First-principles data

According to PBEsol+D3(BJ), the (11-20) surface of LiCl [P63/mmc] (10.6 Å film) (remark: doubtful: it includes the strain energy of another functional's geometry) has a surface energy of 0.64 J/m². At the DFT (r2SCAN) level, the (112̄0) CePdSb surface [P6₃/mmc] (9.1 Å film) (remark: doubtful: it includes the strain energy of another functional's geometry) shows a surface energy of 1.18 J/m². At the r2SCAN+D3(BJ)-ATM level, the (101̄0) SrCa₂MgAu₄ surface [R3̄m] (4.3 Å film) (remark: doubtful: it includes the strain energy of another functional's geometry) shows a surface energy of 0.85 J/m². At the PET-OMat-S (machine-learned potential) level, the (110) surface of ZrNb3C2N2 [P4/mmm] (4.5 Å film) shows a surface energy of 1.18 J/m². At the DFT (r2SCAN) level, the (110) surface of Rh3Cu7 [C2/m] (3.5 Å film) shows a surface energy of 2.08 J/m². At the HSEsol level, the (0001) Zn₄Al₃ surface [P6₃/m] (9.2 Å film) (remark: doubtful: it includes the strain energy of another functional's geometry) shows a surface energy of 0.63 J/m². At the DFT (r2SCAN) level, the (112̄0) ZnSn₂Bi surface [R3m] (4.4 Å film) shows a surface energy of 0.26 J/m². At the DFT (r2SCAN) level, the (10-10) surface of MgAu2Ga [P63/mmc] (11.4 Å film) shows a surface energy of 1.30 J/m². According to DFT (r2SCAN), the (110) Ag₈Sb surface [I4/mmm] (12.3 Å film) has a surface energy of 1.10 J/m². According to DFT (PBEsol), the (110) AuCu₂ surface [I4/mmm] (10.8 Å film) has a surface energy of 1.34 J/m². At the N12 level, the (10-10) surface of MgAgCl3 [P-31m] (17.0 Å film) (remark: doubtful: it includes the strain energy of another functional's geometry) shows a surface energy of 0.13 J/m². At the mBEEF level, the (112̄0) CuGaTe₂ surface [P3m1] (8.5 Å film) (remark: doubtful: it includes the strain energy of another functional's geometry) shows a surface energy of 0.21 J/m². According to hybrid DFT (HSE06), the (100) surface of Ta2Si [Pnma] (10.1 Å film) (remark: doubtful: it includes the strain energy of another functional's geometry) has a surface energy of 3.51 J/m². At the DFT (PBEsol) level, the (110) surface of VMo [P4/nmm] (10.8 Å film) shows a surface energy of 3.01 J/m². According to HSE03, the (101̄0) MgLaCu₂ surface [P6₃/mmc] (4.0 Å film) (remark: doubtful: it includes the strain energy of another functional's geometry) has a surface energy of 1.20 J/m². At the HSE12 level, the (0001) Pt₃Al₂ surface [P6₃/mmc] (19.4 Å film) (remark: doubtful: it includes the strain energy of another functional's geometry) shows a surface energy of 1.18 J/m². According to MEAM (force field), the (112̄0) Co₃NiAl₃ surface [R3m] (4.0 Å film) has a surface energy of 1.52 J/m². According to MS-B86bl, the (100) Sc₂Ru₃In surface [Cmmm] (8.8 Å film) (remark: doubtful: it includes the strain energy of another functional's geometry) has a surface energy of 1.95 J/m². At the DFT (r2SCAN) level, the (110) Fe₇Ga₃ surface [C2/m] (10.5 Å film) shows a surface energy of 2.18 J/m². According to TM, the (112̄0) Ni₂AgCuIn₂ surface [P3m1] (4.3 Å film) (remark: doubtful: it includes the strain energy of another functional's geometry) has a surface energy of 1.34 J/m². At the hybrid DFT (HSE06) level, the (010) W₄Ni₃ surface [Cm] (5.3 Å film) (remark: doubtful: it includes the strain energy of another functional's geometry) shows a surface energy of 2.60 J/m². According to vdW-DF2, the (110) Co₂CuAl₂ surface [I4/mmm] (6.0 Å film) (remark: doubtful: it includes the strain energy of another functional's geometry) has a surface energy of 1.16 J/m². At the DFT (r2SCAN) level, the (112̄0) NaInSe₂ surface [R3̄m] (6.0 Å film) shows a surface energy of 0.50 J/m². At the DFT (PBEsol) level, the (110) surface of LaOH [F-43m] (6.0 Å film) shows a surface energy of 0.83 J/m².